First-principles data

compound & symmetry & system & functional & shortest Er–Te separation, defect charge 0 [angstrom] & distance of the Er atom from the lattice site, charge 0 [angstrom] & shortest Er–Te separation, defect charge -2 [angstrom] & distance of the Er atom from the lattice site, charge -2 [angstrom] & shortest Er–Te separation, defect charge -3 [angstrom] & distance of the Er atom from the lattice site, charge -3 [angstrom] \\
\hline
2H-MoTe2 & P63/mmc & Er on Mo's site & r²SCAN+rVV10 & 2.89 & 0.03 & 2.89 & 0.07 & 2.88 & 0.00 \\